Crystal	Space group	Method	Result
CrF$_6$NaSn	P$\bar{3}$1c	r²SCAN+U	magnetisation 0.27 T
Ca$_2$Zn	I4/mcm	r2SCAN	absorption of a small sphere in water (400 to 700 nm) 72 μm²/μm³; absorption of a small sphere in water (700 to 1350 nm) 3.8 μm²/μm³
CrIr$_6$Mn	P4/mmm	r2SCAN	absorption of a small sphere in water (400 to 700 nm) 6.9 μm²/μm³; absorption of a small sphere in water (700 to 1350 nm) 3.3 μm²/μm³
MgO$_3$Zr	R$\bar{3}$	HSE06	calculated band gap 6.23 eV
Ba$_2$NbO$_6$Sm	Fm$\bar{3}$m	r2SCAN	mean Bader charge (Ba) 1.59 e; mean Bader charge (Sm) 2.15 e; mean Bader charge (Nb) 2.88 e; mean Bader charge (O) -1.37 e
Cl$_{12}$FeY$_7$	R$\bar{3}$	r²SCAN+rVV10	mean Bader basin volume (Y) 15.9 Å³; mean Bader basin volume (Fe) 30.2 Å³; mean Bader basin volume (Cl) 32.4 Å³
ordered Hf$_{0.5}$Zr$_{0.5}$Pd$_2$Ga	P$\bar{6}$m2	r2SCAN	permittivity at 633 nm (ε1) 7.2; permittivity at 633 nm (ε2) 6.6
CuPd$_2$S$_4$	Cmmm	r2SCAN	colour CIELAB (L*) 81; colour CIELAB (a*) 0.00; colour CIELAB (b*) 6; colour CIELAB (C*) 6
AgCa$_2$Ge$_4$Pd$_3$	P$\bar{4}$m2	r2SCAN	colour CIELAB (L*) 86; colour CIELAB (a*) -3; colour CIELAB (b*) 16; colour CIELAB (C*) 16
Cs$_2$Mo$_3$O$_{12}$Se	P6$_3$	r2SCAN	field gradient Vzz (Mo) 7.56 ×10²¹ V/m²; field gradient's asymmetry (Mo) 0.32; quadrupole coupling size (Mo) 4.02 MHz; highest NQR line (Mo) 1.18 MHz; field gradient Vzz (Se) -37.5 ×10²¹ V/m²; field gradient's asymmetry (Se) 0.00
Cs$_3$S$_4$V	Pnma	r²SCAN+rVV10	formation energy -1.45 eV/atom
AsNa	P2$_1$/c	HSE06	calculated least direct gap 1.23 eV; calculated band gap with spin-orbit coupling 1.19 eV
As$_6$Mg$_4$Rh$_7$	Im$\bar{3}$m	r2SCAN	shear modulus 70.1 GPa; Young's modulus 182 GPa; Poisson ratio 0.30; density 7.96 g/cm³; hydrostatic bulk modulus 149 GPa; universal anisotropy index 0.00
Cu$_2$MgZr	P6$_3$/mmc	r2SCAN	unscreened plasma energy of free electrons 3.74 eV; least unscreened plasma energy over polarisations 3.52 eV; lowest plasmon 13.44 eV; sunlight absorbed by an opaque piece 46 %; daylight through a 10 nm film 29 %; width of hyperbolic range 0.00 eV
N$_3$ScTi$_2$	Immm	r2SCAN	shear modulus 190 GPa; Young's modulus 461 GPa; Poisson ratio 0.21; density 5.05 g/cm³; hydrostatic bulk modulus 266 GPa; universal anisotropy index 0.02
Ag2InBSe4	I-4	r2SCAN	quadrupole coupling size (B) 0.013 MHz; highest NQR line (B) 0.006 MHz; field gradient Vzz (Se) 21.0 ×10²¹ V/m²; field gradient's asymmetry (Se) 0.97
C$_7$Sc$_5$W$_2$	Cmmm	r2SCAN	wavelength (dip in reflectance) 670 nm; reflectance (dip in reflectance) 39 %
AsGeV$_6$	Pm$\bar{3}$	r2SCAN	mean Bader basin volume (V) 11.5 Å³; mean Bader basin volume (Ge) 18.0 Å³; mean Bader basin volume (As) 18.5 Å³
TlTi2Cl6	C2/m	r²SCAN+U+rVV10	hole mass (along b) 3.3 m_e; hole mass (at 20° from [10−1]) 4.8 m_e; hole mass (at 13° from [101]) 30 m_e
AgLa$_4$Ni$_2$	Cmcm	r2SCAN	colour CIELAB (L*) 77; colour CIELAB (a*) 3; colour CIELAB (b*) 3; colour CIELAB (C*) 4
Mo$_7$Nb	P4/mmm	r2SCAN	permittivity at 633 nm (ε1) -1.3; permittivity at 633 nm (ε2) 31
ScTa5C6	C2/m	r2SCAN	bulk modulus 312 GPa
orthorhombic perovskite PrRuO3	-	r2SCAN	largest spin moment within a sphere without 4f moments 0.57 μB; mean spin splitting in the top 1 eV of filled states 0.014 eV; mean spin splitting in the bottom 1 eV of empty states 0.006 eV
CaMgSe$_4$Sn$_2$	P2/m	r²SCAN+rVV10	volume 25.4 Å³/atom
CSe$_2$Ta$_2$	R$\bar{3}$m	r²SCAN+rVV10	states at the Fermi level per eV per atom of its element (Ta 5d) 0.28; states at the Fermi level per eV per atom of its element (C 2p) 0.057; states at the Fermi level per eV per atom of its element (Se 4p) 0.13
Sc2NiAu3	P4mm	r2SCAN	interband ε2 (3 eV) 15; interband ε2 (5 eV) 9.5
La6RuRhIr2	R3	r2SCAN	interband ε2 (0.5 eV) 41; interband ε2 (0.75 eV) 30; interband ε2 (1 eV) 26; interband ε2 (1.25 eV) 23; interband ε2 (1.5 eV) 23; interband ε2 (2 eV) 18
C4H5EuN2O7S	P2_1/c	r²SCAN+rVV10	electrons per atom (filled shells, Eu 5d) 1.2; band centre from the Fermi level (filled shells, Eu 5d) -4.35 eV; electrons per atom (filled shells, Eu 4f) 6.2; band centre from the Fermi level (filled shells, Eu 4f) -1.38 eV; electrons per atom (filled shells, C 2p) 2.4; band centre from the Fermi level (filled shells, C 2p) -5.46 eV
Sc6Co2Pt	Immm	r2SCAN	net magnetic moment 0.00 μB/atom
Cs$_2$GeSe$_4$	C2/m	r²SCAN+rVV10	nearest neighbours (Ge–Se) 2.28 Å; nearest neighbours (Se–Se) 2.37 Å; nearest neighbours (Cs–Se) 3.63 Å
Na$_4$O$_8$RuSc$_3$	R$\bar{3}$m	r2SCAN	electron density of states mass 9.4 m_e; effective density of conduction states at 300 K 7.2e+20 per cm³; distance to the next conduction band of its spin 1.40 eV; hole mass 4.2 m_e; hole density of states mass 4.5 m_e; effective density of valence states at 300 K 2.4e+20 per cm³
AsSc$_6$Se$_3$Si$_2$	C2/m	r2SCAN	resistivity times mean free path along worst axis 38.6 ×10⁻¹⁶ Ω m²